According to PET-MAD-S 1.6 (machine-learned potential), CsMg2Zn2Bi3 (R-3m, No. 166) has a modulus of rigidity (Hill average) of 18.60 GPa, an E_Hill of 45.51 GPa, a C11 of 61.03 GPa, a C12 of 16.09 GPa, a C13 of 11.72 GPa and a C33 of 47.99 GPa.

According to r²SCAN+D3(BJ), C23H11F5O2S2 (P-1) (at 2 GPa) has a lowest optical phonon frequency at Γ (imaginary shown as negative) of 43.04 cm^-1.